Formula  System  Method  Remark  Binding energy to the wall (positive if they attract) [eV]
Zr dopant on the Hf site at the 180° (100) domain wall in orthorhombic Pca2_1 HfO2  tetragonal mode preserved across the wall, polar layers in registry, charge state 0, defect at (0.5, 0, 0.5) in the nonpolar parent cell, one defect per 51 Å² of wall  HSE06 on r2SCAN+rVV10 geometries  not checked against measurements; the fixed cell favours places midway through a step  0.005